When gaseous GaBrI (name: bromoiodogallium) is calculated with binary-encounter-Bethe (BEB) theory on Hartree-Fock orbitals with an ωB97M-V threshold (remark: not checked against measurements), the electron-impact total ionization cross section (TICS) at 10 eV is 0.183 Å², the electron-impact total ionization cross section (TICS) at 12 eV is 1.02 Å², the electron-impact total ionization cross section (TICS) at 15 eV is 3.34 Å², the electron-impact total ionization cross section (TICS) at 20 eV is 6.52 Å², the electron-impact total ionization cross section (TICS) at 30 eV is 9.95 Å² and the electron-impact total ionization cross section (TICS) at 50 eV is 12.0 Å². When gaseous AuMe3(PMe3) (name: trimethyl(trimethylphosphine)gold) is calculated with binary-encounter-Bethe (BEB) theory on Hartree-Fock orbitals with an ωB97M-V threshold (remark: not checked against measurements; Hartree-Fock's electronic state may differ from DFT's), the electron-impact total ionization cross section (TICS) at 10 eV is 0.589 Å², the electron-impact total ionization cross section (TICS) at 12 eV is 1.41 Å², the electron-impact total ionization cross section (TICS) at 15 eV is 3.63 Å², the electron-impact total ionization cross section (TICS) at 20 eV is 9.51 Å², the electron-impact total ionization cross section (TICS) at 30 eV is 18.2 Å² and the electron-impact total ionization cross section (TICS) at 50 eV is 25.4 Å². When gaseous WF2(OH) (name: difluoro(hydroxo)tungsten) is calculated with binary-encounter-Bethe (BEB) theory on Hartree-Fock orbitals with an ωB97M-V threshold (remark: not checked against measurements; Hartree-Fock's electronic state may differ from DFT's; a ground state's spin is unsure), the electron-impact total ionization cross section (TICS) at 10 eV is 0.195 Å², the electron-impact total ionization cross section (TICS) at 12 eV is 0.521 Å², the electron-impact total ionization cross section (TICS) at 15 eV is 1.03 Å², the electron-impact total ionization cross section (TICS) at 20 eV is 2.27 Å², the electron-impact total ionization cross section (TICS) at 30 eV is 4.73 Å² and the electron-impact total ionization cross section (TICS) at 50 eV is 7.05 Å². We ran binary-encounter-Bethe (BEB) theory on Hartree-Fock orbitals with an ωB97M-V threshold on gaseous SnH(vinyl) (name: hydrido(vinyl)tin) (remark: not checked against measurements) and found that its electron-impact total ionization cross section (TICS) at 10 eV is 0.510 Å², its electron-impact total ionization cross section (TICS) at 12 eV is 1.50 Å², its electron-impact total ionization cross section (TICS) at 15 eV is 3.03 Å², its electron-impact total ionization cross section (TICS) at 20 eV is 5.30 Å², its electron-impact total ionization cross section (TICS) at 30 eV is 8.14 Å² and its electron-impact total ionization cross section (TICS) at 50 eV is 9.86 Å². We ran binary-encounter-Bethe (BEB) theory on Hartree-Fock orbitals with an ωB97M-V threshold on gaseous LaI3 (name: lanthanum triiodide) (remark: not checked against measurements; Hartree-Fock's electronic state may differ from DFT's) and found that its electron-impact total ionization cross section (TICS) at 10 eV is 0.0934 Å², its electron-impact total ionization cross section (TICS) at 12 eV is 2.42 Å², its electron-impact total ionization cross section (TICS) at 15 eV is 6.95 Å², its electron-impact total ionization cross section (TICS) at 20 eV is 12.3 Å², its electron-impact total ionization cross section (TICS) at 30 eV is 17.7 Å² and its electron-impact total ionization cross section (TICS) at 50 eV is 20.6 Å². We ran binary-encounter-Bethe (BEB) theory on Hartree-Fock orbitals with an ωB97M-V threshold on gaseous S(NH2)2 (name: diamidosulfur) (remark: not checked against measurements) and found that its electron-impact total ionization cross section (TICS) at 10 eV is 0.170 Å², its electron-impact total ionization cross section (TICS) at 12 eV is 0.672 Å², its electron-impact total ionization cross section (TICS) at 15 eV is 1.72 Å², its electron-impact total ionization cross section (TICS) at 20 eV is 3.42 Å², its electron-impact total ionization cross section (TICS) at 30 eV is 6.00 Å² and its electron-impact total ionization cross section (TICS) at 50 eV is 8.16 Å². We ran binary-encounter-Bethe (BEB) theory on Hartree-Fock orbitals with an ωB97M-V threshold on gaseous AuMe(CNMe) (name: methyl(methyl isocyanide)gold) (remark: not checked against measurements; Hartree-Fock's electronic state may differ from DFT's) and found that its electron-impact total ionization cross section (TICS) at 10 eV is 0.333 Å², its electron-impact total ionization cross section (TICS) at 12 eV is 0.869 Å², its electron-impact total ionization cross section (TICS) at 15 eV is 2.51 Å², its electron-impact total ionization cross section (TICS) at 20 eV is 5.63 Å², its electron-impact total ionization cross section (TICS) at 30 eV is 10.3 Å² and its electron-impact total ionization cross section (TICS) at 50 eV is 14.2 Å². When gaseous WCl2Br2 (name: dibromodichlorotungsten) is calculated with binary-encounter-Bethe (BEB) theory on Hartree-Fock orbitals with an ωB97M-V threshold (remark: not checked against measurements; Hartree-Fock's electronic state may differ from DFT's), the electron-impact total ionization cross section (TICS) at 10 eV is 0.316 Å², the electron-impact total ionization cross section (TICS) at 12 eV is 0.705 Å², the electron-impact total ionization cross section (TICS) at 15 eV is 2.60 Å², the electron-impact total ionization cross section (TICS) at 20 eV is 7.17 Å², the electron-impact total ionization cross section (TICS) at 30 eV is 12.8 Å² and the electron-impact total ionization cross section (TICS) at 50 eV is 17.1 Å². When gaseous IrH(PF3) (name: hydrido(trifluorophosphine)iridium) is calculated with binary-encounter-Bethe (BEB) theory on Hartree-Fock orbitals with an ωB97M-V threshold (remark: not checked against measurements; Hartree-Fock's electronic state may differ from DFT's), the electron-impact total ionization cross section (TICS) at 10 eV is 0.331 Å², the electron-impact total ionization cross section (TICS) at 12 eV is 1.02 Å², the electron-impact total ionization cross section (TICS) at 15 eV is 2.29 Å², the electron-impact total ionization cross section (TICS) at 20 eV is 4.33 Å², the electron-impact total ionization cross section (TICS) at 30 eV is 7.79 Å² and the electron-impact total ionization cross section (TICS) at 50 eV is 10.9 Å². When gaseous SiF(NH2) (name: amidofluorosilicon) is calculated with binary-encounter-Bethe (BEB) theory on Hartree-Fock orbitals with an ωB97M-V threshold (remark: not checked against measurements), the electron-impact total ionization cross section (TICS) at 10 eV is 0.0333 Å², the electron-impact total ionization cross section (TICS) at 12 eV is 0.394 Å², the electron-impact total ionization cross section (TICS) at 15 eV is 1.11 Å², the electron-impact total ionization cross section (TICS) at 20 eV is 2.23 Å², the electron-impact total ionization cross section (TICS) at 30 eV is 4.16 Å² and the electron-impact total ionization cross section (TICS) at 50 eV is 5.81 Å². When gaseous In(MeCp) (name: (methylcyclopentadienyl)indium) is calculated with binary-encounter-Bethe (BEB) theory on Hartree-Fock orbitals with an ωB97M-V threshold (remark: not checked against measurements), the electron-impact total ionization cross section (TICS) at 10 eV is 1.22 Å², the electron-impact total ionization cross section (TICS) at 12 eV is 2.60 Å², the electron-impact total ionization cross section (TICS) at 15 eV is 4.47 Å², the electron-impact total ionization cross section (TICS) at 20 eV is 8.07 Å², the electron-impact total ionization cross section (TICS) at 30 eV is 13.1 Å² and the electron-impact total ionization cross section (TICS) at 50 eV is 17.3 Å². We ran binary-encounter-Bethe (BEB) theory on Hartree-Fock orbitals with an ωB97M-V threshold on gaseous WH2Cl2 (name: dichlorodihydridotungsten) (remark: not checked against measurements; Hartree-Fock's electronic state may differ from DFT's) and found that its electron-impact total ionization cross section (TICS) at 10 eV is 0.117 Å², its electron-impact total ionization cross section (TICS) at 12 eV is 0.316 Å², its electron-impact total ionization cross section (TICS) at 15 eV is 1.29 Å², its electron-impact total ionization cross section (TICS) at 20 eV is 4.29 Å², its electron-impact total ionization cross section (TICS) at 30 eV is 8.05 Å² and its electron-impact total ionization cross section (TICS) at 50 eV is 10.9 Å².